formula; symmetry; method; energy of formation [eV per atom]; measured
Cu3AsS4; P-43m; HSE06; -0.27; Cu3AsS4 (enargite, Pmn21): formation enthalpy = -179 kJ/mol (298.15 K)
Mn2V3O8; Pca21, #29; r2SCAN+U+rVV10; -2.33; -